formula, space group, method, result
V₂TiO₇, P2₁/c, r²SCAN+U, density 2.46 g/cm³; energy above competing phases 22 meV/atom
Sb₄Te₂Se, R-3m, r²SCAN+rVV10, density 6.26 g/cm³; energy above competing phases 10 meV/atom; cohesive energy 2.81 eV/atom; states at Fermi level 0.02 per eV per atom